Formula  Space group  Case  Theory  Remark  Result  measured
Cu  -  (001) surface, 5.3-Å-thick slab  DFT-PBEsol  -  surface formation energy 1.79 J m⁻²  Cu (Fm-3m): mean surface energy 1.67 J/m² (solid-vapour, used for boundary data at 1065 C)
α-CuInSe2  -  (110) surface, 8.2-Å-thick slab  DFT (LDA)  -  surface formation energy 0.55 J m⁻²  -
W3Mo2  Fmmm  -  optB88-vdW  doubtful: it includes the strain energy of another functional's geometry  E_f 0.01 eV atom⁻¹  -
GeSi2  Cm  neutral Si vacancy (site 3 of 8), 36-atom cell  hybrid DFT (HSE06)  doubtful: the step to a band edge, which was taken from another method's bands, may not hold here  calculated maximum gap around the Fermi energy 0.225 eV; calculated energy separation between the highest filled and lowest empty states 0.000 eV  -
monoclinic Mg2Cd2S2TeSe  Pm  -  PET-MAD-S 1.6+D3(BJ) (machine-learned potential)  -  bulk modulus 50 GPa  -
orthorhombic Zn2SiO4  Pbam  (010) surface, 14.1-Å-thick slab  DFT-PBE  -  calculated minimum direct energy gap 1.996 eV  bulk Zn2SiO4 (willemite, R-3): band gap 5.4 eV
Ge2SSe  P21/m  -  rVV10  -  E_f -0.34 eV atom⁻¹  -
demicheleite-(Cl) (BiSCl)  -  neutral V_{Cl}, 24-atom supercell  PBE+D3(BJ)  -  average outward displacement of the defect's nearest neighbors -0.064 Å; largest displacement of a host atom 0.096 Å  -
rhombohedral AlInO3  R3c  -  WC  doubtful  reciprocal of the direction-averaged inverse hole effective mass 2.727 m_0  -
orthorhombic Sn2GeSiO8  Pmmm  -  DFT-PBEsol  -  volume per atom 10.5 Å³ per atom  -
rock-salt CaTe  Fm-3m  neutral Te_{i}, 32-atom supercell  DFT-PBEsol  -  largest displacement of a host atom 1.271 Å  -
monoclinic Zn2GeSiN4  Pc  -  PBE+D3  -  volume per atom 11.1 Å³ per atom  -
rhombohedral In3GaS6  R3  -  MACE-MPA-0 (machine-learned potential)  -  volume per atom 21.6 Å³ per atom  -
trigonal Al6As5Sb  P3m1  neutral V_{Al} (site 4 of 6), 36-atom supercell  DFT-PBE  -  average outward displacement of the defect's nearest neighbors -0.248 Å; largest displacement of a host atom 0.558 Å  -
CsCl-type CoSi  Pm-3m  Fe_{Co}, 1 of 16 replaced  MACE-MPA-0 (machine-learned potential)  -  energy of substitution -0.45 eV  -
monoclinic Ta3NbN4  C2  -  DFT-PBE  -  v_L (polycrystal) 7.089 km s⁻¹; v_t (polycrystal) 4.340 km s⁻¹; Debye characteristic temperature from elastic data 642.7 K  -